Simulation summary

Calculations on a C atom (in a molecule with no bond to the surface; bonded to H and 2 C; one of 4 alike) of intact adsorbed benzotriazole on α-cristobalite SiO₂ (101) with silanol number αOH = 4.9 nm⁻² (single silanols) (at a coverage of 0.61/nm²) with PBEsol ΔSCF on r2SCAN+rVV10 geometries (remark: not checked against measurements) yield a core-level C 1s binding-energy shift (relative to C bonded to H and 2 C in gaseous benzotriazole, 1.38 and 1.41 Å from its heavy neighbours) of -0.07 eV.
Calculations on a C atom (bonded to 3 H and C; C-C 1.50 Å; one of 3 alike) of intact adsorbed Si(OEt)4 on bare Ru(0001) (coverage 0.99 per nm²) with r2SCAN ΔSCF on r2SCAN+rVV10 geometries (remark: not checked against measurements; the hole is probably overscreened in this small cell) yield a core-level C 1s binding-energy shift (relative to C bonded to 3 H and C in gaseous Si(OEt)4, after adding the adsorbate-free surface's work function) of -0.05 eV and a final-state (screening) part of the C 1s shift (relative to C bonded to 3 H and C in gaseous Si(OEt)4, after adding the adsorbate-free surface's work function) of -2.10 eV.
With PBEsol ΔSCF on r2SCAN+rVV10 geometries, we obtain for a C atom (bonded to 3 H and N; one of 2 alike) of intact adsorbed HNMe2 on bare β-Si3N4(0001) (coverage 0.67 per nm²) (remark: not checked against measurements; the surface is metastable, as it has a lower form) a core-level C 1s binding-energy shift (relative to C bonded to 3 H and N in gaseous HNMe2) of 0.26 eV.
Calculations on a C atom (bonded to 3 C and Hf; one of 2 alike) of intact adsorbed Hf(MeCp)2Me(OMe) on hydroxylated m-HfO₂(1̄11) with terminal and bridging OH coverages of 2.3 and 2.3 nm⁻² (at a coverage of 0.76/nm²) with r2SCAN ΔSCF on r2SCAN+rVV10 geometries (remark: not checked against measurements) yield a core-level C 1s binding-energy shift (relative to C bonded to 3 C and Hf in gaseous Hf(MeCp)2Me(OMe)) of -0.28 eV, an initial-state part of the C 1s shift (relative to C bonded to 3 C and Hf in gaseous Hf(MeCp)2Me(OMe)) of 0.61 eV and a final-state (screening) part of the C 1s shift (relative to C bonded to 3 C and Hf in gaseous Hf(MeCp)2Me(OMe)) of -0.89 eV.
With HSE06 ΔSCF on r2SCAN+rVV10 geometries, we obtain for a C atom (in C2H6Al; bonded to 3 H and Al; one of 2 alike) of reacted AlMe3 (split into C2H6AlF (with F from the slab, on F) and CH3 (on Si)) on Si(100)-(2×1), with one F on each dimer atom (coverage 0.85 per nm²) (remark: not checked against measurements; other products may be lower) a C 1s XPS chemical shift vs. gas-phase Al(CH3)3 (its C bonded to 3 H and Al) of -0.47 eV.
With r2SCAN ΔSCF on r2SCAN+rVV10 geometries, we obtain for a C atom (in C2F3O2; bonded to 3 F and C) of reacted CF3COOH (split into C2F3O2 (on Al) and H (on O)) on clean α-Al₂O₃(0001) surface (at a coverage of 0.73/nm²) (remark: not checked against measurements; other products may be lower; less sure, as electrons probably drifted into a level that the hole pulls down) a ΔEB(C 1s) relative to C coordinated by 3 F and one C in CF₃COOH gas of -1.09 eV and a C 1s final-state shift vs. C with 3 F and one C as nearest neighbors in CF₃COOH vapor of -1.28 eV.
With RPBE ΔSCF on r2SCAN+rVV10 geometries, we obtain for a C atom (in CH3O; bonded to 3 H and O) of reacted SiMe3(OMe) (split into C3H9Si (on O) and CH3O (on Mo)) on Mo(110), with half a layer of O in threefold hollows (2×1) (coverage 0.89 per nm²) (remark: not checked against measurements; other products may be lower) a core-level C 1s binding-energy shift (relative to C bonded to 3 H and O in gaseous SiMe3(OMe), after adding the adsorbate-free surface's work function) of -0.98 eV.